Calculated properties

Task: estimate the RPBE on r²SCAN geometries result for the recoil ejection of F from the surface of aminated monoclinic HfO2(001), with 3.8 bridging NH2 and 3.8 bridging OH per nm², then modified (added HF: 5.7 per nm²) (kick along the outward normal to the F atom, which has 1 F-Hf bond to the surface and lies 2.32 Å below the highest atom, 1.06 nm² cell at 0 K) (remark: not checked against measurements).
Answer: energy cost of removing a neutral fluorine atom with all atomic positions fixed 6.88 eV